DFT results

When a ferroelectric o-phase (Pca21) ZrO2 (001) layer between two grounded Ti-terminated TiN (111) contacts (8 cation planes thick, rock-salt TiN strained to fit the film, abrupt single-domain model, polarization counted from cubic fluorite, with 1/2 O added for each outermost cation at its top interface, at the bottom electrode) is calculated with r2SCAN+rVV10 (remark: this method missed its lab check; a band edge is near the Fermi level in r2SCAN+rVV10, so carriers may spill into the film; electrons in the film probably pin an interface's barrier; includes any change in the interface's bonding), the n-type Schottky barrier for P away from the electrode relative to P toward it is 0.66 eV.
We ran LDA on r2SCAN+rVV10 geometries on a wurtzite-phase GaN(0001) capacitor with LaO-terminated LaNiO3(001) top and bottom electrodes shorted together (8-cation-layer film, cubic perovskite LaNiO3 coherently strained to the film, monodomain) (remark: the same calculation in r2SCAN+rVV10 missed its lab check; an electrode reconstructed; an interface reacted; includes any change in the interface's bonding) and found that its n-type Schottky barrier for P away from the electrode relative to P toward it is 0.91 eV.
When a shorted FeCAP made of (001)-oriented Pca21 Hf0.5Zr0.5O2 and W(110) electrodes (8 cation planes thick, ordered alloy, bcc W strained to fit the film, abrupt single-domain model, polarization counted from cubic fluorite, with Al in place of all the outermost cations and 1/2 O removed for each outermost cation at its top interface, at the top electrode) is calculated with PBEsol on r2SCAN+rVV10 geometries (remark: the same calculation in r2SCAN+rVV10 missed its lab check; includes any change in the interface's bonding), the n-type Schottky barrier for P away from the electrode relative to P toward it is 0.75 eV.
We ran r2SCAN+rVV10 on a polar orthorhombic Hf0.5Zr0.5O2(111) thin film (space group Pca2_1) with iridium (111) top and bottom electrodes shorted together (6 cation planes thick, ordered alloy, fcc Ir strained to fit the film, abrupt single-domain model, polarization counted from cubic fluorite, with 1/2 O added for each outermost cation at its top interface, at the top electrode) (remark: this method missed its lab check; includes any change in the interface's bonding) and found that its n-type Schottky barrier for P away from the electrode relative to P toward it is 0.28 eV and its λ_eff is 0.039 Å.